With DFT (r2SCAN), we obtain for Ir diffusion by exchange with a vacancy in ScAl in #221 (on the Al sublattice, in a pair with one Al vacancy) a QTAIM charge of Ir in the ground-state configuration of -2.85 e, an Ir magnetic moment in the lowest-energy configuration of 0 Bohr magnetons, a ΔV_rel (ground state) of -10.5 Å3, a shortest Ir-Sc distance in the lowest-energy state of 2.81 Å and a shortest Ir-Al distance in the lowest-energy state of 3.25 Å.

Calculations on interstitial Ir in amorphous CaMgSi2O6 (charge state -1, averaged over the lowest-energy site in each cell) with DFT (r2SCAN) (remark: a learned potential made the glass) yield an atoms-in-molecules (AIM) charge on Ir of -0.81 e and a total spin moment of the cell of 0.0 Bohr magnetons.

Calculations on Ir diffusion by exchange with a vacancy in Ti3SiC2 in #194 (on the Si sublattice, in a pair with one Si vacancy) with DFT (r2SCAN) yield a QTAIM charge of Ir in the ground-state configuration of -2.06 e, an Ir magnetic moment in the lowest-energy configuration of 0 Bohr magnetons, a ΔV_rel (ground state) of 6.1 Å3, a shortest Ir-Si distance in the lowest-energy state of 2.46 Å and a shortest Ir-Ti distance in the lowest-energy state of 2.60 Å.

With DFT (r2SCAN), we obtain for Ir diffusion by exchange with a vacancy in NbC in #225 (on the C sublattice, in a pair with one C vacancy) a q_Bader(Ir) at the transition state of -1.16 e, an Ir magnetic moment at the saddle point of 0 Bohr magnetons, a saddle-point relaxation volume of 19.1 Å3, a minimum Ir-C distance at the transition state of 2.03 Å and a minimum Ir-Nb distance at the transition state of 2.44 Å.

Calculations on a surface Ir atom (bonded to O and 9 Ir, and to Cl of the adsorbate; 1.1 Å below the adsorbate-free surface's top heavy atom) beside intact adsorbed MoOCl4 on Ir(111)-(2×2) with 0.25 ML of O in fcc sites (adsorbed at an areal density of 0.98/nm²) with r2SCAN on r2SCAN+rVV10 geometries (remark: at best metastable, as a reacted form is lower) yield a ground-state partial charge on Ir from Bader analysis of 0.34 e and an atoms-in-molecules (AIM) charge on Ir with the core vacancy present and its charge counted of 0.16 e.

With DFT (r2SCAN), we obtain for Ir diffusion by exchange with a vacancy in TiAlN2 in #141 (ordered-alloy cell, substitutional defect at N as a complex with a N monovacancy) a q_Bader(Ir) at the transition state of -2.11 e, an Ir magnetic moment at the saddle point of 0.01 Bohr magnetons, a saddle-point relaxation volume of 23.1 Å3, a minimum Ir-N distance at the transition state of 2.03 Å, a minimum Ir-Al distance at the transition state of 2.23 Å and a minimum Ir-Ti distance at the transition state of 2.26 Å.

With DFT (r2SCAN), we obtain for an interstitial Ir atom in normal-density a-SiO2 generated by bond switching (charge state +2, averaged over the lowest-energy site in each cell) (remark: the glass is a bond-switching model) an atoms-in-molecules (AIM) charge on Ir of 1.09 e and a total spin moment of the cell of 1 Bohr magnetons.

Calculations on an interstitial Ir atom in amorphous hydrogenated silicon nitride, a-SiN:H, containing 20 at.% H (charge: +1, configurational average over supercells) with DFT (r2SCAN) (remark: the glass is a bond-switching model) yield an Ir Bader charge, initial configuration of migration of -0.30 e, a total magnetisation at the starting point of the migration path of 0.0 Bohr magnetons, a NN distance of Ir (initial state, IS, of the migration path) of 1.56 Å and a network deformation energy of the glass in the initial configuration of the diffusion hop of 5.42 eV.